Computed values

Task: estimate the r²SCAN result for UPaO5 (C2/c).
Answer: sizes of spin moments (with spin-orbit coupling, U) 0.81 μB

Task: estimate the r²SCAN result for SnPdGd (Pnma).
Answer: sizes of spin moments (with spin-orbit coupling, Gd) 7.09 μB